Calculated properties

At the DFT (r2SCAN) level, Hg2ZnS3 in Cmc21 shows a modulus of rigidity (G) of 20.2 GPa, an E-modulus of 54.9 GPa, a Poisson ratio (ν) of 0.36, a ρ of 6.59 g cm⁻³, a bulk modulus −V(∂P/∂V) of 64.4 GPa and an elastic anisotropy (universal index) of 0.27.

According to DFT (r2SCAN), Ca2MgZn3Al4 in P-4m2 has an E_form of -0.25 eV/atom.

According to DFT (r2SCAN), Ni8Ru in I4/mmm has a density of states at the Fermi level of 0.78 per eV per atom.

At the DFT (r2SCAN) level, Au4GaBi2Sb in P2/m shows an E_form of -0.02 eV/atom.